Simulation summary

Q: What does r2SCAN+rVV10 give for Sb<sub>4</sub>As<sub>2</sub>Se<sub>3</sub> (C2/m, no. 12)?
A: The compression modulus is 33 GPa.

Task: estimate the r2SCAN result for PuCrRbO<sub>6</sub> (P2<sub>1</sub>, no. 4).
Answer: cell volume per atom 18.7 A^3/atom

Task: estimate the r2SCAN result for RbBa2IO6 (R-3).
Answer: n-type DOS effective mass 0.60 m₀, effective conduction band density of states (300 K) 1.2e+19 per cm³, CB1–CB2 separation 2.30 eV, hole effective mass 2.9 m₀, hole density-of-states effective mass 5.7 m₀ and effective density of states in the valence band at 300 K 3.4e+20 per cm³

Task: estimate the r2SCAN+U result for NiHgMgF<sub>6</sub> (P-31c, no. 163).
Answer: highest spin moment in any atom-centred sphere 1.75 μ_B

Task: estimate the r2SCAN result for In<sub>2</sub>Zr<sub>5</sub>C<sub>3</sub> (R-3m, no. 166).
Answer: unscreened Drude plasma frequency ħω_p 3.56 eV, minimum principal-axis bare plasma energy ħω_p,min 1.43 eV, lowest bulk plasmon energy 15.78 eV, solar absorptance of an opaque sample 49 %, T<sub>vis</sub> of a 10 nm film 25 % and hyperbolic window width 0.00 eV

Task: estimate the r2SCAN result for Y6C2TeS3 (C2/m).
Answer: modulus of elasticity in shear 58.3 GPa, modulus of elasticity in tension 143 GPa, Poisson coefficient 0.23, ρ 5.09 g/cm3, bulk modulus −V(∂P/∂V) 88.7 GPa and elastic anisotropy index Aᵁ 0.27

Task: estimate the r2SCAN result for TiMnGa2 (P4/mmm).
Answer: d(log moment)/d(log volume) 0.96 and bulk modulus −V(∂P/∂V) 104 GPa

Q: What does r2SCAN give for Re<sub>2</sub>MgBa<sub>3</sub>N<sub>6</sub> (P-3m1, no. 164)?
A: The calculated min. direct gap (incl. SOC) is 1.43 eV.

Q: What does r2SCAN give for ScHfNi4 (F-43m)?
A: The DOS at E<sub>F</sub> is 0.68 per eV per atom.

Task: estimate the r2SCAN+rVV10 shifted to the HSE06 gap result for Rb2EuMgBi2 (P-4m2).
Answer: calculated E<sub>onset</sub> − E<sub>g</sub> 0.31 eV, direct absorption edge (α = 10 μm⁻¹) 1.37 eV, linear absorption coefficient (direct transitions, 589 nm) 8.6 per μm and theoretical maximum power conversion efficiency of a 0.5 μm thick solar cell from direct absorption 26.0 %

Q: What does r2SCAN+U give for AgMn2PaO6 (R3)?
A: The cell volume per atom is 12.2 A^3/atom.

Q: What does r2SCAN shifted to the HSE06 gap give for Cu<sub>3</sub>Ba<sub>2</sub>O<sub>4</sub>F<sub>2</sub> (I4/mmm, no. 139)?
A: The calculated E<sub>onset</sub> − E<sub>g</sub> is 1.02 eV, the direct absorption edge (α = 10 μm⁻¹) is 3.51 eV, the linear absorption coefficient (direct transitions, 589 nm) is 0.00 per μm and the theoretical maximum power conversion efficiency of a 0.5 μm thick solar cell from direct absorption is 0.8 %.